{"formula": "trigonal TlHgInCl₆", "sg": "#149", "xc": "DFT-r2SCAN", "unit-cell parameter a [angstrom]": 6.787, "density [g/cm^3]": 4.391, "mean nearest-neighbour distance [angstrom]": 2.629, "average distance from Cl to its 2 nearest neighbors [angstrom]": 2.614}
{"formula": "Co2FeSi", "sg": "Fm-3m", "case": "Zn substituting for Si, 1 in 8", "xc": "DFT-r2SCAN", "unit-cell parameter a [angstrom]": 5.600, "mean dopant–neighbour distance over the 8 closest atoms [angstrom]": 2.476, "relative change in volume per atom [%]": 0.055}
{"formula": "tetragonal MnAgAl₂", "sg": "#123", "case": "(110) surface, 7.9 Å film", "xc": "DFT-r2SCAN", "DOS near E_F (about ±0.2 eV) [states/eV per atom]": 0.363, "maximum spin magnetic moment on a single atom [Bohr magnetons]": 3.781}
{"formula": "CrB-type yttrium monosilicide", "case": "scandium-for-yttrium substitution, 1 in 16", "xc": "r²SCAN+SOC", "DOS near E_F (about ±0.4 eV) [states/eV per atom]": 0.492}
{"formula": "triclinic NaIBr₃", "sg": "#2", "case": "(001) surface, 16.1 Å film", "xc": "N12-SX", "computed energy band gap [eV]": 2.72}
{"formula": "monoclinic Ge₂Sb₄Se₃Te₅", "sg": "#8", "case": "arsenic-for-selenium substitution (next to 3 Sb), 1 in 9", "xc": "DFT (LDA)", "computed HOMO-LUMO gap [eV]": 0.000}
{"formula": "orthorhombic MnCr₂WO₈", "sg": "#65", "case": "(100) surface, 9.5 Å film", "xc": "PBEsol+DMFT", "remark": "not the ground state", "largest long-lived d-shell local moment in the paramagnetic state [Bohr magnetons]": 3.908, "maximum short-time (τ = 0) d-shell moment [Bohr magnetons]": 3.974}
{"formula": "hexagonal TaNbC₂", "sg": "#187", "case": "neutral interstitial nitrogen, 32-atom cell", "xc": "DFT-r2SCAN", "maximum atomic displacement in the host lattice [angstrom]": 0.172}